{"formula": "amorphous Ga-Zn oxide (Ga:Zn = 2:1)", "case": "Ga atom (bonded to 4 O; 3.69 Å from the defect) at an O vacancy holding one H (charge +1; as H on metal; the missing O was bonded to 3 Ga; nearest metals Ga at 1.8 Å, Ga at 2.0 Å, Ga at 2.3 Å, Zn at 3.2 Å and Ga at 3.3 Å)", "xc": "HSE06 on r2SCAN geometries", "remark": "such values missed their lab check; a learned potential made the glass; the sign means little, as η is near 1", "⁷¹Ga NMR quadrupolar coupling parameter C_Q [MHz]": -11.1}
{"formula": "a-GaZnO (Ga:Zn = 1:5)", "case": "Ga atom (bonded to 4 O; 3.02 Å from the defect) at interstitial H (charge +1; as a hydroxyl; nearest metals Zn at 2.3 Å, Zn at 2.4 Å, Zn at 2.5 Å, Zn at 2.7 Å and Zn at 3.0 Å)", "xc": "r2SCAN meta-GGA", "remark": "such values missed their lab check; a learned potential made the glass", "⁷¹Ga NMR quadrupolar coupling parameter C_Q [MHz]": -20.4, "asymmetry η_Q of the quadrupole coupling tensor": 0.64}
{"formula": "Ga2O3 in the amorphous state", "case": "Ga atom (bonded to 5 O; 3.06 Å from the defect) at interstitial H (charge -1; as a hydroxyl; nearest metals Ga at 2.6 Å, Ga at 2.6 Å, Ga at 2.8 Å, Ga at 2.9 Å and Ga at 3.1 Å)", "xc": "LAK on r2SCAN geometries", "remark": "such values missed their lab check; a learned potential made the glass; metals trap two of the electrons, and in HSE06 such forms are almost never as stable as charge +1; includes a lasting rearrangement of the glass", "⁷¹Ga NMR quadrupolar coupling parameter C_Q [MHz]": -17.2}
{"formula": "non-crystalline InGaZnO4 formed by cooling at 3 kelvin per picosecond", "case": "Ga atom (neighbours O at 1.81, 1.85, 1.87 and 1.87 Å; nearest metal Zn at 2.80 Å; 2.29 Å from the defect) at an O vacancy (charge +2; the missing O was bonded to 2 In, 1 Ga and 1 Zn; nearest metals In at 2.0 Å, Zn at 2.1 Å, Ga at 2.3 Å, In at 2.8 Å and In at 2.8 Å)", "xc": "r2SCAN meta-GGA", "remark": "such values missed their lab check; a learned potential made the glass; includes a lasting rearrangement of the glass", "⁷¹Ga NMR quadrupolar coupling parameter C_Q [MHz]": 16.1, "asymmetry η_Q of the quadrupole coupling tensor": 0.47}
{"formula": "a-GaZnO (Ga:Zn = 5:1)", "case": "Ga atom (bonded to 5 O; 2.50 Å from the defect) at an O vacancy holding two H (charge +2; as one H on metal and a hydroxyl; the missing O was bonded to 3 Ga; nearest metals Ga at 1.8 Å, Ga at 1.9 Å, Ga at 2.2 Å, Ga at 3.4 Å and Ga at 3.7 Å)", "xc": "r2SCAN meta-GGA", "remark": "such values missed their lab check; a learned potential made the glass", "⁷¹Ga NMR quadrupolar coupling parameter C_Q [MHz]": -20.1, "asymmetry η_Q of the quadrupole coupling tensor": 0.55}
{"formula": "amorphous In-Ga-Zn oxide (In:Ga:Zn = 3:2:1)", "case": "Ga atom (bonded to 5 O; 3.50 Å from the defect) at an O vacancy (charge 0; the missing O was bonded to 2 In and 2 Ga; nearest metals In at 1.9 Å, Ga at 2.2 Å, In at 2.3 Å, Ga at 2.4 Å and In at 2.9 Å)", "xc": "r2SCAN meta-GGA", "remark": "such values missed their lab check; a learned potential made the glass", "⁷¹Ga NMR quadrupolar coupling parameter C_Q [MHz]": 16.7, "asymmetry η_Q of the quadrupole coupling tensor": 0.77}
{"formula": "a-InGaO (In:Ga = 1:5)", "case": "Ga atom (bonded to 4 O at 1.82 to 1.87 Å) (the lower in coupling of 2 such), quenched sample no. 1, free of defects", "xc": "HSE06 on r2SCAN geometries", "remark": "such values missed their lab check; a learned potential made the glass", "⁷¹Ga NMR quadrupolar coupling parameter C_Q [MHz]": -14.6}
{"formula": "In-Ga-Zn oxide (amorphous, 2:2:1 metal atomic ratio)", "case": "Ga atom (bonded to 4 O at 1.84 to 1.88 Å), quenched sample no. 2, free of defects", "xc": "r2SCAN with semicore states", "remark": "such values missed their lab check; a learned potential made the glass", "⁷¹Ga NMR quadrupolar coupling parameter C_Q [MHz]": 9.9}
{"formula": "In-Ga-Zn oxide (amorphous, 1:2:1 metal atomic ratio)", "case": "Ga atom (bonded to 5 O; to 4 O without the defect; 2.58 Å from the defect) at interstitial H (charge -1; as a hydroxyl; nearest metals Ga at 2.5 Å, Ga at 2.6 Å, Zn at 2.6 Å, In at 2.8 Å and Ga at 2.8 Å)", "xc": "LAK on r2SCAN geometries", "remark": "such values missed their lab check; a learned potential made the glass; it may ionize in a larger cell; metals trap two of the electrons, and in HSE06 such forms are almost never as stable as charge +1; the sign means little, as η is near 1", "⁷¹Ga NMR quadrupolar coupling parameter C_Q [MHz]": 16.4}
{"formula": "amorphous In-Ga-Zn oxide (In:Ga:Zn = 2:3:1)", "case": "Ga atom (bonded to 4 O at 1.89 Å), defect-free, quenched sample 1", "xc": "r2SCAN with semicore states", "remark": "such values missed their lab check; a learned potential made the glass", "⁷¹Ga NMR quadrupolar coupling parameter C_Q [MHz]": -22.7}
{"formula": "In-Ga-Zn oxide (amorphous, 1:1:2 metal atomic ratio)", "case": "Ga atom (bonded to 5 O at 1.84 to 2.14 Å), quenched sample no. 3, free of defects", "xc": "HSE06 on r2SCAN geometries", "remark": "such values missed their lab check; a learned potential made the glass", "⁷¹Ga NMR quadrupolar coupling parameter C_Q [MHz]": -16.5}
{"formula": "amorphous In-Ga-Zn oxide (In:Ga:Zn = 2:1:1)", "case": "Ga atom (bonded to 5 O at 1.88 to 2.01 Å), defect-free, quenched sample 7", "xc": "LAK on r2SCAN geometries", "remark": "such values missed their lab check; a learned potential made the glass; the sign means little, as η is near 1", "⁷¹Ga NMR quadrupolar coupling parameter C_Q [MHz]": -8.6}